Calculated properties

| formula | symmetry | system | functional | remark | substitution energy [eV] |
|---|---|---|---|---|---|
| Cu2O4Y | C2/c | Ag_Cu defect, 1 out of 8 | r2SCAN | - | 1.4 |
| Sc4Pd2CuGa | R-3m | Ge substituting for Ga, 1 in 4 | optB88-vdW | doubtful: it includes the strain energy of another functional's geometry | -0.2 |
| B2GaMg2Rh5 | P4/mbm | Al_B defect, 1 out of 8 | PET-MAD-S 1.6 (machine-learned potential) | - | 0.9 |
| SrIr2Zn | R-3m | Ni substituting for Ir, 1 in 16 | HSE06 | doubtful: it includes the strain energy of another functional's geometry | 0.0 |
| L21 Co2MnSn | - | Ge_Co defect, 1 out of 16 | PBEsol | - | 1.9 |
| O12Y4Zr3 | P-1 | S_O defect (site 1 of 6), 1 out of 24 | mBEEF | doubtful: it includes the strain energy of another functional's geometry | 3.8 |
| ZrTiPt2Si2 | Pmc21 | Ni substituting for Pt (next to 2 Pt, 4 Si, 4 Ti and 2 Zr), 1 in 8 | LDA | doubtful: it includes the strain energy of another functional's geometry | 0.6 |
| AIS | Pmn21 | As_S defect (next to 1 Ag and 3 In), 1 out of 16 | HSE06 | doubtful: it includes the strain energy of another functional's geometry | 1.0 |
| O1-NiO2 | P-3m1 | P substituting for O, 1 in 18 | r²SCAN+rVV10 | - | -1.5 |
| ScTiMn4 | F-43m | Zr substituting for Sc, 1 in 4 | r2SCAN | doubtful | -0.4 |
| CaMgIn | I4/mmm | Cd substituting for Mg, 1 in 10 | PBEsol | - | -0.2 |
| CaNi4Si6 | I-42m | Sn_Si defect (8-fold site), 1 out of 18 | PBEsol | - | 0.7 |
| Au2Mg4Sn | R-3m | Pb_Sn defect, 1 out of 4 | PBEsol+D3(BJ) | doubtful: it includes the strain energy of another functional's geometry | 0.4 |
| AlCr3 | Pm-3n | Pb_Al defect, 1 out of 8 | LDA | doubtful: it includes the strain energy of another functional's geometry | 2.9 |
| Sn7GeO8 | P4mm | Al substituting for Sn (site 3 of 5), 1 in 14 | LDA | doubtful: it includes the strain energy of another functional's geometry | -1.5 |
| dicalcium cuprate | Immm | Cl_O defect (next to 2 Cu), 1 out of 15 | PBEsol | - | 3.0 |
| Nb7V | I4/mmm | Cr_V defect, 1 out of 4 | BEEF-vdW | - | 0.2 |
| NaTlO2 | I41/amd | Hg substituting for Na, 1 in 8 | r2SCAN | - | 3.1 |
| LuRhSn | P31m | Ag_Rh defect (next to 6 Lu and 3 Sn), 1 out of 9 | PET-MAD-S 1.6 (machine-learned potential) | - | 1.1 |
| B4Nb3Ti | Pmm2 | Ga_B defect (site 4 of 4), 1 out of 16 | HSE06 | - | 2.5 |
| Au2BiSr2 | P4/mbm | Pt_Au defect, 1 out of 12 | PBEsol | - | 0.1 |
| lithium orthotantalate | P2/c | Zn_Li defect (site 3 of 3), 1 out of 12 | MACE-MPA-0+D3(BJ) (machine-learned potential) | - | 3.3 |
| Ta3Mo2 | R-3m | V substituting for Ta (next to 7 Mo and 7 Ta), 1 in 21 | PBEsol | - | 0.2 |
| CsCl-type AlPd | - | Li_Al defect, 1 out of 16 | HSE06 | doubtful | 0.1 |
| Ga4Al4As7Sb | Cm | In substituting for Al (site 4 of 4), 1 in 8 | HSE06 | - | 0.6 |
| CoFe6Ni5 | P4/mmm | Ru_Co defect, 1 out of 4 | PET-OMat-S (machine-learned potential) | - | 0.6 |
| Ba2Pd5B4 | C2/m | C substituting for B (9-fold site), 1 in 12 | PBEsol | - | 0.8 |
| CuMnTe3Y | Cmcm | Ga_Mn defect, 1 out of 6 | SevenNet-l3i5 (machine-learned potential) | doubtful: it includes the strain energy of another functional's geometry | -0.1 |
| C5NbTa2Ti2 | R-3m | Hf_Ti defect, 1 out of 8 | HSE06 | doubtful: it includes the strain energy of another functional's geometry | 0.2 |
| FeSi-type ruthenium monosilicide | - | Te_Si defect, 1 out of 16 | vdW-DF3-opt2 | doubtful: it includes the strain energy of another functional's geometry | 3.3 |
| orthorhombic mercury(II) oxide | - | Mn_Hg defect, 1 out of 16 | rVV10 | - | -2.2 |
| CGe8Sn | Cm | In_Ge defect (site 4 of 8), 1 out of 24 | PET-OMAD-S (machine-learned potential) | - | 0.7 |